Crystal & Symmetry & Functional & Electronic DOS in a window of about ±0.4 eV centered on the Fermi energy [states/eV per atom] & Spin polarization near EF [%] & Maximum local spin moment [μB] \\
\hline
Ga3Fe5 & Cmmm & r2SCAN+rVV10 & 0.464 & -33.17 & 2.776 \\